Simulation summary

According to optB88-vdW on rev-vdW-DF2 geometries, an ordered monolayer of the phosphonic acid C6H6F9O3P (R-PO(OH)2 → RPO3H* + H*, R = 1H,1H,2H,2H-perfluorohexyl, H* on a surface anion) on adsorbate-free rutile-type TiO₂(110) (3.49 molecules per nm², 2 per cell) (remark: not checked against measurements; sensitive to the slab's thickness; protons moved, so the layer isn't quite the equation's product) has a ΔE_rxn per molecule (vs uncoated surface + gas, negative if favourable) of -3.01 eV. According to HSE, an O vacancy near the interface of SiO2 on Si0.5Ge0.5(001) strained to Si (0.4 Å into the amorphous SiO2 from interface 1, at a site bonded to 2 Si) (remark: one site in one model) has a net magnetic moment (spin only) in charge state +2 of 0.00 Bohr magnetons and a shortest Si-Si distance across the vacancy in charge state +2 of 4.24 Å. At the r2SCAN with half a core hole level, an O atom (neighbours Zn at 1.83 Å (which has 3 O), Ga at 1.84 Å (4 O), In at 2.15 Å (6 O); 3.07 Å from the defect) at an O vacancy (charge +2; the missing O was bonded to 1 Ga and 3 Zn; nearest metals Ga at 2.3 Å, Zn at 2.6 Å, Zn at 3.1 Å, Zn at 3.5 Å and Ga at 3.6 Å) in a-InGaZnO₄ (low density, 5.53 g/cc) (1 eV broadening, energy scale calibrated to ZnO's measured peak) (remark: such values missed their lab check; a learned potential made the glass) shows an O K-edge absorption onset at a cross section of 0.25 Mb of 531.56 eV, a spectral centroid E_c of the oxygen K-edge absorption in the range 528 to 548 eV of 538.84 eV, a 1st peak energy in O K-XANES (of 2 peaks) of 534.1 eV and an O K-edge absorption peak energy (2nd of 2 peaks) of 537.8 eV. At the HISS level, Cd on Zr's site in monoclinic ZrO2 (P21/c) (net spin 0 μB at charge 0 and 1 μB at charge -1) (remark: a lower electronic state was found; one charge is never the lowest (negative U); one vibration describes it poorly; from an extrapolated curve; such values missed their lab check) shows a Huang–Rhys factor in charge state -1, starting from the geometry of charge state 0 of 140. According to r2SCAN+rVV10, the band of the wag of NH2 bonded to Mo (one mode per cell) at the reacting site after the step N-MoCl4* + NH3 → N-MoCl3(NH2)* + HCl (earlier: MoCl5 binds at N-H and loses Cl as HCl; one surface proton had also moved) on β-Si3N4(0001) with 6.0 NH2 and 6.0 NH per nm² (1.5 nm² cell) (remark: not checked against measurements; the product may have lower forms; less sure, as it couples to atoms that were held) has an out-of-plane IR intensity per cell of 27 km/mol. According to DFT-LDA, Ca-substituted rocksalt BaO (1 Ca_Ba per 16-f.u. cell) (stress-free) (remark: not checked against measurements) has a mixing enthalpy at 0 K relative to 0.937 rock-salt BaO + 0.063 rock-salt CaO of 45.7 meV per formula unit. According to r2SCAN+rVV10, an O atom (bonded to H and C, and to La of the surface; donating an H bond to O) of intact adsorbed acetylacetone (enol) on hydroxylated hexagonal La2O3(0001), with 10.0 OH per nm² (coverage 0.83 per nm²) (remark: one of several forms of this termination; the surface is metastable, as it has a lower form; at best metastable, as a reacted form is lower; a bond of the surface opens) has a bond length d(O-H) of 1.00 Å, a bond length d(O-C) of 1.45 Å, an O–La bond length to the surface of 2.67 Å, a H-to-acceptor separation in the H bond donated to oxygen of 1.65 Å and a height above the topmost non-hydrogen atom of the adsorbate-free surface of 0.7 Å. According to HSE, Ti_W in 2H-tungsten diselenide (with the pure elements as reservoirs) (remark: a hybrid suits this metal reservoir poorly; not checked against measurements) has a formation energy E_f of the defect with charge -2 for a Fermi level at the top of the valence band of 0.24 eV.